Simulation summary

With DFT-r2SCAN, we obtain for Ba3Hf5O13 (I-4m2) a calculated density of 8.36 g/cm³, a ΔE vs. competing phases of 51 meV per atom and an E_coh of 7.21 eV per atom. Calculations on Sn₄Ca₁₂NaSbTe₁₈ (Cm) with DFT-r2SCAN yield a bulk elastic modulus of 37 GPa.